1. Cs2SiH2F4 [C2/m, monoclinic]: r2SCAN shortest interatomic distance 1.520 angstrom
2. Al5CoTi [P4/mmm, tetragonal]: HSE06 average DOS within approximately ±0.4 eV of the Fermi level 0.283 states/eV per atom
3. Ni4La2GeSi3 [P-4m2, tetragonal]: r2SCAN lattice parameter a 4.107 angstrom, c lattice constant 9.680 angstrom
4. AgNCO [R-3], neutral C-on-N antisite, 24-atom cell: r2SCAN50 (remark: doubtful) theoretical maximum gap around the Fermi energy 4.625 eV
5. high-pressure clinoenstatite (MgSiO3) [C2/c, monoclinic], In-for-Mg substitution (In_Mg) (site 1 of 2), substitution level 1/12: r2SCAN substitutional energy 5.96 eV
6. SrAl4Ga2 [Pmm2]: PBEsol cell volume per atom 21.1 A^3/atom
7. ordered GaAs0.5Sb0.5 [P1, triclinic], Sn-for-As substitution (Sn_As) (site 2 of 2), substitution level 1/8: r2SCAN+D3(BJ)-ATM substitutional energy 1.37 eV
8. CuZr4Mg [P4/mmm, tetragonal], Au-for-Mg substitution (Au_Mg), substitution level 1/4: r2SCAN lattice parameter a 3.188 angstrom, c lattice constant 12.28 angstrom, average bond length at the dopant site (12 nearest neighbors) 3.159 angstrom, relative variation of the volume per atom -2.349 %
9. NbAlO4 [P2/c, monoclinic], neutral Nb-on-Al antisite (Nb_Al), 48-atom supercell: r2SCAN average displacement of first-nearest-neighbor atoms away from the defect site 0.113 angstrom, largest atomic shift in the host crystal 0.151 angstrom
10. RuLaSbO6 (11-20) surface [P312, trigonal], d_slab = 5.3 Å: r2SCAN net magnetization 0.22 Bohr magnetons per atom
11. ilmenite-type ZnGeO3, Nb-for-Zn substitution (Nb_Zn), substitution level 1/8: r2SCAN (remark: doubtful: the moment doesn't fit the electron count, so bands are partly filled on this k-mesh) theoretical maximum gap around the Fermi energy 3.097 eV, theoretical HOMO-LUMO gap 0.000 eV
12. AuZn5 [P21/m], (010) surface, 16.0 Å film: HSE06 average DOS within approximately ±0.2 eV of the Fermi level 0.251 states/eV per atom